Q: What does rev-vdW-DF2 give for the band of the O-H stretch of weakly hydrogen-bonded OH bonded to Si (the lower in wavenumber of 2 such; 4 modes per cell) at the reacting site before the step O-H* + RuCpEt(CO)2 → O-Ru(C5H5)(CO)2* + C2H6 on α-cristobalite SiO2(101) with a single-silanol density of 4.9 nm⁻² (1.6 nm² cell)?
A: The mean length of the stretching bonds is 0.981 Å.